Computed values

When one impact of a neutral 15 eV Ar atom on fluorinated m-HfO2(-111) (18.3 F/nm²) (incident along the normal, aimed at a point 0.1 Å from the highest atom, which is F, on a line that passes 0.08 Å from F 1.8 Å above the top and 0.69 Å from Hf at the top, slab at 0 K, depths below the host's highest atom, negative above it) is calculated with r²SCAN molecular dynamics (remark: the total energy wasn't well conserved; one trajectory, not a mean), the Ek(projectile) at t = 1.3 fs is 15.00 eV, the Ek(projectile) at t = 8.9 fs is 14.86 eV, the Ek(projectile) at t = 16.7 fs is 13.04 eV, the Ek(projectile) at t = 26.3 fs is 3.86 eV, the Ek(projectile) at t = 28.7 fs is 2.12 eV and the Ek(projectile) at t = 69.6 fs is 0.55 eV.